Computed values

wurtzite aluminium nitride (P6₃mc), hafnium–germanium complex (Hf_Al–Ge_Al), charge +1, spin 1/2, about C1 symmetry, nucleus: Ge with 4 N at 1.91 to 1.94 Å, part of the defect and with the most spin | PBEsol on HSE06 geometries (remark: this charge is never the stable one) | nuclear quadrupole coupling constant C_Q of ⁷³Ge 16.0 MHz | spin density integrated over the atom's Voronoi cell 0.213 electrons
rutile germanium(IV) oxide, substitutional silver on the germanium site (Ag_Ge), charge 0, spin 1/2, about D2h symmetry, nucleus: Ge with 6 O at 1.82 to 1.92 Å, 3.48 Å from the atom with the most spin, mean of 4 alike | HSE06 hybrid DFT | nuclear quadrupole coupling constant C_Q of ⁷³Ge 29.0 MHz | EFG asymmetry (V_xx − V_yy)/V_zz 0.41 | spin density integrated over the atom's Voronoi cell 0.002 electrons | p-projected spin magnetization within the atom's PAW sphere 0.001 electrons | d-projected spin magnetization within the atom's PAW sphere 0.002 electrons
α-aluminum(III) oxide, hafnium–germanium complex (Hf_Al–Ge_Al), charge -1, spin 1/2, about C3 symmetry, nucleus: Ge with 3 O at 2.01 Å, part of the defect and with the most spin | PBEsol on HSE06 geometries | nuclear quadrupole coupling constant C_Q of ⁷³Ge 124 MHz | spin density integrated over the atom's Voronoi cell 0.415 electrons